DFT results

At the scalar-relativistic r2SCAN level, the isolated neutral Pd–Pd diatomic system (lowest unrestricted SCF solution located) shows a mean-square total spin ⟨S²⟩ at a distance of 2.4 Å of 2.00.
According to HSE06-D3(BJ)//r2SCAN+rVV10, the reaction Hf* + F* + HCl(g) → HfCl* + HF(g) at a top Hf atom (originally bonded to 6 F) on amorphous HfF4 model (surface area of 1.39 nm² per cell) (remark: not checked against measurements; one site of one small amorphous model) has a ligand uptake energy (negative = exothermic) of 0.10 eV.